{"formula": "Nb2C", "sg": "Pnnm, no. 58", "xc": "r2SCAN meta-GGA", "mean Bader charge on niobium atoms [e]": 0.98, "mean Bader charge on carbon atoms [e]": -1.95}
{"formula": "MnCu2LiCl6", "sg": "C2/c, no. 15", "xc": "r2SCAN+U", "mean Bader charge on lithium atoms [e]": 0.92, "mean Bader charge on copper atoms [e]": 0.87, "mean Bader charge on manganese atoms [e]": 1.46, "mean Bader charge on chlorine atoms [e]": -0.69}
{"formula": "Ga4Sc3Y", "sg": "P4/mmm, no. 123", "xc": "r2SCAN meta-GGA", "mean Bader charge on yttrium atoms [e]": 1.39, "mean Bader charge on scandium atoms [e]": 1.37, "mean Bader charge on gallium atoms [e]": -1.38}
{"formula": "ScKFr2Br6", "sg": "Fm-3m, no. 225", "xc": "r2SCAN+rVV10", "mean Bader charge on francium atoms [e]": 0.88, "mean Bader charge on potassium atoms [e]": 0.82, "mean Bader charge on scandium atoms [e]": 1.94, "mean Bader charge on bromine atoms [e]": -0.75}
{"formula": "YVSbO6", "sg": "Cc", "xc": "r2SCAN+U", "mean Bader charge on yttrium atoms [e]": 2.35, "mean Bader charge on vanadium atoms [e]": 2.24, "mean Bader charge on antimony atoms [e]": 3.06, "mean Bader charge on oxygen atoms [e]": -1.28}
{"formula": "Be12Fe", "sg": "I4/mmm, no. 139", "xc": "r2SCAN meta-GGA", "mean Bader charge on iron atoms [e]": -0.16, "mean Bader charge on beryllium atoms [e]": 1.16}
{"formula": "AlRu6Ta5", "sg": "Immm, no. 71", "xc": "r2SCAN meta-GGA", "mean Bader charge on tantalum atoms [e]": 1.22, "mean Bader charge on ruthenium atoms [e]": -1.33, "mean Bader charge on aluminum atoms [e]": 1.88}
{"formula": "NiTiAsO6", "sg": "P-31c", "xc": "r2SCAN+U", "mean Bader charge on nickel atoms [e]": 1.47, "mean Bader charge on titanium atoms [e]": 2.39, "mean Bader charge on arsenic atoms [e]": 2.88, "mean Bader charge on oxygen atoms [e]": -1.12}